lacunar spinel GaNb$_{4}$S$_{8}$, r2SCAN-relaxed structure by GGA-PBEsol => mean Fermi velocity 1.73 ×10⁵ m/s
B2 CdSr, r2SCAN-relaxed structure by HSE => mean Fermi velocity 8.41 ×10⁵ m/s
MoSi2-type PdZr$_{2}$ (I4/mmm, tetragonal), r2SCAN-relaxed structure by LAK => mean Fermi velocity 5.44 ×10⁵ m/s
B2 ScRh (Pm-3m), r2SCAN structure by r²SCAN => mean Fermi velocity 7.33 ×10⁵ m/s
cubic perovskite CaH$_{3}$Ni, r2SCAN-relaxed structure by HSE => mean Fermi velocity 9.08 ×10⁵ m/s
orthorhombic GeRh (Pnma, orthorhombic), r²SCAN geometry, b < a < c setting by r²SCAN + spin-orbit coupling => mean Fermi velocity 4.67 ×10⁵ m/s
Ta2Se3 (P21/m), r2SCAN structure, axes b < a < c by LAK => mean Fermi velocity 3.37 ×10⁵ m/s
Ca6Ag16N (Im-3m), r2SCAN structure by r²SCAN => mean Fermi velocity 5.72 ×10⁵ m/s